Computed values

gaseous HfCl3(O2CH) (name: trichloro(formato)hafnium) was studied in ωB97M-V without VV10//ωB97X-D3(BJ) (remark: not checked against measurements), where its orientationally averaged static electronic polarizability equals 14.1 Å³.

Within scalar-relativistic MP2, an isolated system of one neutral calcium atom and one neutral zinc atom (lowest electronic state found, classical scattering by the repulsive part of the potential, by centre-of-mass energy) (remark: not checked against measurements; less sure, as one determinant describes the pair poorly) is found to have a transport cross section at 100 eV of 3.48 Å², a transport cross section at 300 eV of 2.01 Å², a transport cross section at 1000 eV of 1.04 Å² and a transport cross section at 3000 eV of 0.520 Å².

A hydroxyl's O at interstitial H (charge +1) in amorphous In-Ga-Zn oxide (In:Ga:Zn = 1:1:2) was studied in LAK with a full core hole on r2SCAN geometries (remark: such values missed their lab check; a learned potential made the glass; some sites include a lasting rearrangement of the glass), where its onset energy E$_{onset}$ of the O K absorption edge at 0.25 Mb (average of 16 site values, 1 eV broadening, calibrated against the measured ZnO peak) equals 533.54 eV, its lowest site-resolved O K-edge NEXAFS onset (16 sites, threshold of 0.25 Mb, spectra broadened by 1 eV and calibrated to the experimental peak of ZnO) equals 532.78 eV, its oxygen K-edge X-ray absorption threshold, highest of 16 sites, taken where the cross section reaches 0.25 Mb with 1 eV broadening and calibration against the measured peak of ZnO equals 534.36 eV, its 1σ width of the distribution of O K-edge absorption onset energies over 16 sites equals 0.48 eV, its O K-edge absorption onset averaged over the 3 sites bonded to 1 Ga and 1 Zn (0.25 Mb threshold, 1 eV broadening, calibrated to the measured ZnO peak) equals 533.69 eV and its O K-edge absorption onset averaged over the 4 sites bonded to 2 In and 1 Zn (0.25 Mb threshold, 1 eV broadening, calibrated to the measured ZnO peak) equals 533.20 eV.

Within DFT-r2SCAN, a Zn atom (with a share of the trapped electrons; neighbours O at 1.97, 2.04 and 2.05 Å; nearest metal In at 2.73 Å; 5.01 Å from the defect) at interstitial H (charge -1; as a hydroxyl; nearest metals Zn at 2.3 Å, In at 2.6 Å, In at 2.8 Å, Zn at 2.9 Å and In at 2.9 Å) in amorphous 5:1:6 indium-gallium-zinc oxide (remark: such values missed their lab check; a learned potential made the glass; it may ionize in a larger cell; metals trap two of the electrons, and in HSE06 such forms are almost never as stable as charge +1; the sign means little, as η is near 1) is found to have a QCC C_Q for Zn-67 of -10.1 MHz and a quadrupolar asymmetry of 0.84.

Interstitial H (charge +1; 1.3 Å into the amorphous SiO2 from the Si/SiO2 interface at the channel's upper face; nearest its centre are H at 0.0 Å, Si at 1.5 Å and O at 2.5 Å) in a stack of HfO2/SiO2 on Si(001) was studied in PBEsol on HSE06 geometries (remark: atoms' shifts narrowly missed their lab check; one small model of the interface), where its defect-induced O 1s XPS binding energy shift in the initial-state approximation for the one atom of the higher-valued of 2 types located 3.4 Å from the center of the defect equals 0.19 eV, its defect-induced Si 2p BE shift without final-state effects (one atom 3.5 Å from the defect center, 3rd highest signed value of the 3 site types there) equals 0.01 eV, its change in Si 2p binding energy on introducing the defect (initial-state model, single-atom value, 2nd highest among 3 kinds of site 3.5 Å from the defect centre) equals 0.10 eV and its defect-induced Si 2p BE shift without final-state effects (one atom 3.5 Å from the defect center, maximum signed value of the 3 site types there) equals 0.21 eV.

Within DFT-PBEsol, wurtzite ZnO with uncompensated vacancies on 2.08% of the O sites (stress-free, Zn48O47 cell, single domain) (remark: not checked against measurements; may be wrong, to judge by measurements) is found to have a piezo coefficient d33 of 11.2 pm/V, a piezo coefficient d31 of -5.6 pm/V, a piezo coefficient d15 of -12.6 pm/V and an effective piezoelectric coefficient d33,f of a clamped film along c of 5.64 pm/V.

gaseous Ru(CO)2⁻ (doublet, anion of: dicarbonylruthenium) was studied in ωB97X-D3(BJ), where its Hirshfeld charge on Ru equals -0.09 e, its Hirshfeld fragment charge of each CO ligand equals -0.46 e, its integrated spin density on the Ru atom (Hirshfeld partitioning) equals 1.08 and its ρ$_{spin}$ per CO ligand (Hirshfeld) equals -0.04.

An O atom (bonded to 2 In, 1 Ga and 1 Zn; 2.68 Å from the defect) at an O vacancy (charge 0; the missing O was bonded to 2 In and 2 Zn; nearest metals In at 1.7 Å, Zn at 1.9 Å, In at 2.1 Å, Zn at 2.1 Å and Ga at 3.4 Å) in amorphous InGaZnO4 of low density (5.24 g/cm³) was studied in LAK on r2SCAN geometries (remark: such values missed their lab check; a learned potential made the glass), where its ¹⁷O quadrupole coupling C_Q (eQV_zz/h) equals 2.13 MHz.

Within rev-vdW-DF2//r2SCAN+rVV10, the removal of one surface atom as ZnBr2(g) on HBr-treated ZnO(10$\bar{1}$0) (wurtzite, bare before treatment, 3.0 molecules adsorbed per nm²) (1.34 nm² cell) (remark: not checked against measurements; an upper bound) is found to have an energy cost of removal at the easiest site found, with any ligands abstracted from the surface of 3.53 eV.

Within r2SCAN+rVV10, RuCp2 adsorbed on hydroxylated α-Al2O3(0001), with 15.3 bridging OH per nm² (coverage 0.73 per nm², intact) is found to have a closest nonbonded contact between adsorbate Ru and surface H of 3.02 Å and a largest Ru-C bond length change, adsorbed minus free molecule of 0.017 Å.

A vacancy of Si next to interstitial H in 4H-SiC (P63mc) (4H polytype, charge -1, spin 1, on the hexagonal site of Si, about C3v symmetry, nucleus: Si with 4 C at 1.88 to 1.89 Å, 4.65 Å from the atom with the most spin, mean of 3 alike) was studied in DFT-HSE06 (remark: the isotropic part lacks core polarization), where its smallest-magnitude principal value of the ²⁹Si hyperfine tensor equals -1.02 MHz, its ²⁹Si A-tensor principal component of second-largest magnitude equals -1.08 MHz and its largest-magnitude principal value of the ²⁹Si hyperfine tensor equals -1.94 MHz.

Within DFT-r2SCAN, an O atom (bonded to 4 In; 3.05 Å from the defect) at interstitial H (charge -1; as H on metal; nearest metals Zn at 1.7 Å, In at 1.9 Å, Ga at 2.4 Å, Zn at 3.2 Å and In at 3.3 Å) in amorphous In-Ga-Zn oxide (In:Ga:Zn = 3:1:2) (remark: not checked against measurements; a learned potential made the glass; usually not the lowest form at this charge; without the cell's charged background, about 0.2 eV higher per unit of positive charge; with the core hole its sign may differ) is found to have an initial-state contribution to the O 1s binding energy shift from the average over O atoms in the defect-free film of 0.34 eV and a change in the atom's initial-state O 1s binding energy on introducing the defect of -0.07 eV.

a Si vacancy near the interface of SiO2 on Si(001) under 1.5% biaxial tension (2.1 Å into the Si from interface 1, at a site bonded to 4 Si) was studied in DFT-r2SCAN (remark: one site in one model; the defect moves or rebonds away from this site; includes a wider rearrangement of the stack; a lower state of another sort isn't counted; the same calculation in HSE06 missed its lab check), where its U_eff (q = 0) equals 0.93 eV and its U_eff (q = -1) equals 0.04 eV.

A surface Si atom (bonded to 3 Co and 3 Si, and to C of the adsorbate; 0.1 Å below the adsorbate-free surface's top heavy atom) beside intact adsorbed pyrrole on clean CoSi$_{2}$(111) surface with Si–Co–Si trilayer termination (coverage 0.91 per nm²) was studied in PBEsol ΔSCF on r2SCAN+rVV10 geometries (remark: its lab check passed, but had no case like this), where its E$_{B}$(Si 2p3/2) (E$_{F}$ = 0, calibrated to one experimental line) equals 99.40 eV and its ΔE$_{B}$(Si 2p3/2) relative to the substrate line equals -0.17 eV.

A free-standing 0.79 nm diameter [100] nanowire of Al3Ti (I4/mmm) (D022 structure, 12 atoms per repeat, as Al9Ti3) was studied in RPBE on rescaled r2SCAN geometries, where its maximum atomic magnetic moment equals 1.36 μB, its algebraically smallest magnetic moment on any atom (largest moment defined as positive) equals -0.02 μB and its net magnetic moment per 12-atom cell (sum of atomic moments) equals 2.83 μB.

Within B3LYP-D4/C-PCM with no outer waters, aqueous [Cr(C2H4NO2)(H2O)4]²⁺ (octahedral, quartet, ligand bound by 1 amine N and 1 carboxyl O; ligand, in any protonation state: glycinate) is found to have an O–H bond length for the most positively charged H of 0.974 Å, a zero-point vibrational energy of 453.0 kJ/mol and a CN(Cr) of 6.

the gas-phase dissociation tBuOH → tBu + OH (parent molecule: tert-butanol) was studied in ωB97M-V//ωB97X-D3(BJ) (remark: not checked against measurements), where its bond dissociation energy (BDE) at 0 K equals 4.03 eV.

Within r2SCAN+rVV10, the reaction Ni(CO)4 → Ni(CO)3* + CO* (dissociative adsorption) on bare Ru(0001) facet (1.01 nm² cell) (remark: other bonds change too) is found to have a q$_{Bader}$ of the reacting Ru atom at the TS of 0.07 e, a q$_{Bader}$ of the reacting Ni atom at the TS of 0.46 e and a q$_{Bader}$ of the reacting C atom at the TS of 0.80 e.

Within ωB97X-D3(BJ), the gas-phase ligand-exchange TS for TaI$_{5}$ + Al(C$_{2}$H$_{5}$)$_{3}$ → Ta(C$_{2}$H$_{5}$)I$_{4}$ + Al(C$_{2}$H$_{5}$)$_{2}$I (singlet path) is found to have an absolute value of the imaginary frequency of 286 cm^-1 and a Hirshfeld charge of the first reactant fragment of 0.09 e.

Within LAK on r2SCAN geometries, an O atom (bonded to 1 In, 1 Ga and 1 Zn; 1.69 Å from the defect) at interstitial H (charge -1; as a hydroxyl; nearest metals Zn at 2.4 Å, In at 2.7 Å, Ga at 2.7 Å, Zn at 2.7 Å and In at 2.8 Å) in amorphous In-Ga-Zn oxide (In:Ga:Zn = 1:3:2) (remark: such values missed their lab check; a learned potential made the glass; metals trap two of the electrons, and in HSE06 such forms are almost never as stable as charge +1; includes a lasting rearrangement of the glass; the sign means little, as η is near 1) is found to have a ¹⁷O quadrupole coupling C_Q (eQV_zz/h) of 3.97 MHz.

the gas-phase ion-pair formation e⁻ + TiCl4(PMe3) → TiCl3(PMe3)⁺ + Cl⁻ + e⁻ was studied in B2GP-PLYP-D3(BJ)//ωB97X-D3(BJ) (remark: not checked against measurements), where its thermochemical reaction threshold ΔE(0 K) equals 6.58 eV.

Within DFT-HSE06, V$_\text{In}$–Mg$_\text{In}$ in c-indium sesquioxide (charge 0, spin 1, on the In site with 6 O at a mean 2.18 Å and the In site with 6 O at a mean 2.19 Å, about C1 symmetry, nucleus: O with 1 O at 1.21 Å, with the most spin) is found to have a ¹⁷O principal hyperfine coupling constant (smallest in magnitude) of 49.3 MHz, a principal component of A(¹⁷O) with the second-largest magnitude of -84.9 MHz, a principal component of A(¹⁷O) with the largest absolute value of -86.7 MHz and a core correction A$_{1c}$ to the ¹⁷O Fermi-contact hyperfine coupling of 73.0 MHz.

The reaction O-H* + PCl3 → O-PCl2* + HCl on methylated amorphous SiO2 (a model of SiOCH), with 2.8 Si-CH3 and 1.4 OH per nm² (1.45 nm² cell) was studied in rev-vdW-DF2//r2SCAN+rVV10 (remark: not checked against measurements; one patch of a glass that a learned potential made; the slab may have a lower form), where its reaction energy from the separated reactants to the adsorbed products equals -0.48 eV, its reaction energy from the separated reactants to the separated products equals -0.21 eV and its ΔE$_{des}$ (gaseous product) equals 0.27 eV.

Within transition-state theory on r2SCAN+rVV10, pentakis(dimethylamido)tantalum adsorbed on a-Si$_{3}$N$_{4}$ with an areal density of 4.3 per nm² for NH$_{2}$ and 4.3 per nm² for NH (1.16 nm² cell, gas at 10 Pa) (remark: not checked against measurements; one patch of a glass that a learned potential made; the slab has a lower form) is found to have a log10 of the equilibrium site occupancy (fraction of sites) by the intact molecule at 250 °C, neglecting reactions of -5.9.

a single W adatom on Re(0001) was studied in r2SCAN+rVV10 (remark: this method missed its lab check on barriers), where its adatom migration barrier for hopping in the most favourable direction equals 0.355 eV.

In-doped wurtzite Al$_{0.83}$Sc$_{0.17}$N with In on 8.33% of cation sites (stress-free, one quasi-random Al36Sc8In4N48 cell, single domain) was studied in r2SCAN+rVV10 (remark: not checked against measurements), where its elastic constant C$_{11}$ equals 333 GPa, its elastic constant C$_{12}$ equals 144 GPa, its elastic constant C$_{13}$ equals 122 GPa, its elastic constant C$_{33}$ equals 284 GPa and its elastic constant C$_{44}$ equals 101 GPa.

the second intermediate in the aqueous cleavage of the Si-O bond of Si(OSiH3)2(OH)-OSiH3 (a cluster model of SiO2) by acetic acid (3 further explicit waters, etchant at 1 mol/L, associative path; at this point: adduct) was studied in B3LYP-D4/C-PCM, where its Si–O_LG distance (LG: leaving group) equals 1.863 Å.

An In atom (neighbours O at 2.09, 2.14, 2.20 and 2.24 Å; H at 1.82 Å; nearest metal Ga at 3.17 Å; 1.82 Å from the defect) at an O vacancy holding two H (charge +2; as one H on metal and a hydroxyl; the missing O was bonded to 3 In; nearest metals In at 1.8 Å, In at 2.5 Å, In at 2.7 Å, Zn at 3.3 Å and In at 3.5 Å) in amorphous In-Ga-Zn oxide (In:Ga:Zn = 3:1:1) was studied in r2SCAN ΔSCF (remark: not checked against measurements; a learned potential made the glass; without the cell's charged background, about 0.2 eV higher per unit of positive charge), where its ΔE$_{B}$(In 3d) with respect to the pristine-film In average equals 0.18 eV.

Within DFT (LDA), tetragonal Hf$_{0.5}$Zr$_{0.5}$O$_{2}$ in P42/nmc with Al at 3.12% and Sc at 3.12% of the cation sites and O vacancies at 1.56% of the O sites for charge neutrality (stress-free, one quasi-random Hf15Zr15AlScO63 cell) (remark: not checked against measurements; the tetragonal cell is distorted, and is tetragonal only on average) is found to have a mean optical dielectric constant of 5.29.

Te-substituted Si$_{3}$Ge (P-4m2, 6.25% of Ge atoms replaced, dopant density 7.5×10²⁰ cm⁻³) (ordered alloy, periodic array of neutral dopants, at the undoped r2SCAN lattice, no spin-orbit coupling) was studied in HSE06 on r2SCAN geometries (remark: this method missed its lab check), where its optical effective mass along the c axis (undoped host, rigid bands, same electron concentration) equals 0.470 m_0 and its free-carrier optical mass for light polarized perpendicular to c (rigid-band host, equal electron concentration) equals 0.435 m_0.

Within ωB97M-V//ωB97X-D3(BJ), the gas-phase dissociation MoCl(OMe) → MoCl + OCH3 (remark: not checked against measurements) is found to have a bond dissociation energy (BDE) at 0 K of 3.50 eV.

the gas-phase ion-pair formation e⁻ + AlMe2(OEt) → AlMe(OEt)⁺ + CH3⁻ + e⁻ was studied in B2GP-PLYP-D3(BJ)//ωB97X-D3(BJ) (remark: not checked against measurements), where its thermochemical reaction threshold ΔE(0 K) equals 9.75 eV.